Simulation summary

FeCSi (space group C2/m), spin-restricted
functional: TM
mean density of states in a window of roughly ±0.4 eV centred on EF: 0.571 states/eV per atom

ZnRu4Hf3 (space group R-3m), +2% biaxial strain parallel to (0001)
functional: AM05
mean density of states in a window of roughly ±0.2 eV centred on EF: 0.497 states/eV per atom

BaSrTi2O6 (BST 50/50) (space group Pmm2)
functional: DFT (r2SCAN)
remark: without LO-TO splitting
maximum zone-center phonon frequency (no LO-TO splitting): 780 1/cm

In4NSb3 (space group I222), 4 GPa
functional: DFT (r2SCAN)
mean atomic volume: 22.9 Å3/atom

BiZnCaSb (space group I4/mmm), in the SrZnBiSb lattice
functional: PET-OMat-S (machine-learned potential)
bulk elastic modulus: 18 GPa

Nb3WS7Te (space group Pm)
functional: PBEsol+DMFT
largest persistent d-electron local moment in the paramagnet: 0.237 μ_B
instantaneous d-shell moment (maximum over sites): 1.692 μ_B
quasiparticle mass enhancement: 1.131

PuCl3 (plutonium(III) chloride) (space group P63/mmc)
functional: DFT (r2SCAN)
remark: doubtful; without LO-TO splitting
maximum zone-center phonon frequency (no LO-TO splitting): 275 1/cm

CaN6 (space group P21/m)
functional: PBEsol+D3
enthalpy of formation: -0.40 eV per atom
measured: CaN6 (Fddd): formation enthalpy 0.0217 eV/atom (298 K)

β-oxygen
functional: vdW-DF-C09
highest spin magnetic moment among all atomic sites: 1.000 μ_B

Ag2Cu7 (space group P-31m), under +4.5% shear between [0001] and [1-100]
functional: DFT (r2SCAN)
mean nearest-neighbour distance: 2.511 Å
smallest first-neighbour distance of copper: 2.445 Å
distance from copper to the furthest atom in its first coordination sphere: 2.734 Å

Al4Ni2CoFeIr4Zr4 (space group I-42m), +4.5% biaxial strain parallel to (001)
functional: DFT (r2SCAN)
remark: doubtful
highest spin magnetic moment among all atomic sites: 1.558 μ_B

Ti6C5S (space group C2/m)
functional: SevenNet-0 (machine-learned potential)
min. optical phonon freq. at Γ (imag. as negative): 156.5 1/cm

Rb2SBr4 (space group I4/mmm)
functional: DFT (r2SCAN)
remark: doubtful: two programs disagree under PBEsol
harmonic average of the effective mass of holes over crystal directions: 6.665 m_0

TlMg5Ag4 (space group P4/mmm), under biaxial strain of +4.5% in the (001) plane, other dimensions fixed
functional: DFT (r2SCAN)
mean nearest-neighbour distance: 2.970 Å
smallest first-neighbour distance of magnesium: 2.924 Å
distance from magnesium to the furthest atom in its first coordination sphere: 3.439 Å

InAlLa2O6 (space group R-3), in the La2ScAlO6 lattice
functional: TASK
computed VBM–CBM gap: 5.86 eV

SnNb (space group I4/mmm)
functional: OFR2
mean density of states in a window of roughly ±0.2 eV centred on EF: 0.705 states/eV per atom
mean Fermi velocity ⟨vF⟩: 3.464 10⁵ m/s

ordered HfGa0.5Al1.5 (space group R-3m)
functional: r²SCAN+SOC
remark: doubtful
mean density of states in a window of roughly ±0.2 eV centred on EF: 0.244 states/eV per atom

Pd4Pt2Cu2Co (space group Imm2)
functional: DFT (LDA)
net magnetization: 0.33 μB per atom

SnMn3 (space group Pm-3m)
functional: r²SCAN+rVV10
remark: not the ground state
net magnetization: 2.78 μB per atom

RhAgCs2Cl6 (space group Fm-3m)
functional: AM05
remark: doubtful: it includes the strain energy of another functional's geometry
enthalpy of formation: -1.11 eV per atom

BiGaSe2Te (space group P3m1), +1.6% biaxial strain parallel to (0001)
functional: DFT (LDA)
mean atomic volume: 25.8 Å3/atom

BaO (baria) (space group P63mc)
functional: PBEsol+D3(BJ)
mean atomic volume: 23.3 Å3/atom

Al6CoLa (space group P4/mmm)
functional: PBEsol+DMFT
largest persistent d-electron local moment in the paramagnet: 0.124 μ_B
instantaneous d-shell moment (maximum over sites): 1.308 μ_B
quasiparticle mass enhancement: 1.119

TaLi7O6 (space group R3), -0.5% biaxial strain parallel to (10-10)
functional: G0W0+BSE
binding energy of the lowest Q = 0 exciton: 1.899 eV
optical gap (lowest bright exciton): 5.624 eV
index of refraction n at a wavelength of 589 nm accounting for electron-hole attraction: 1.876